First-principles data

Crystal & Symmetry & Case & Method & Result \\
\hline
NaLi$_{2}$F$_{3}$ & No. 10 & ε$_{biax}$ = -0.5% in the (010) plane & HSE06@PBE & theoretical lowest direct band-gap energy E$_{dir}$ 9.899 eV \\
ordered In$_{0.5}$Ga$_{0.5}$Se & No. 186 & - & r2SCAN+rVV10 & theoretical lowest direct band-gap energy E$_{dir}$ 0.922 eV \\
LaBiAl$_{2}$O$_{6}$ & No. 121 & ε$_{biax}$ = +1.5% in the (001) plane & PBE+D3 & mean atomic volume 11.1 Å3/atom \\
barium boride (BaB$_{6}$) & No. 221 & ε$_{biax}$ = -2.4% in the (110) plane & PET-OMAD-S+D3(BJ) (machine-learned potential) & ΔE vs. the undeformed cell 14.73 meV per atom; average in-plane stress (tensile positive) -9.556 GPa \\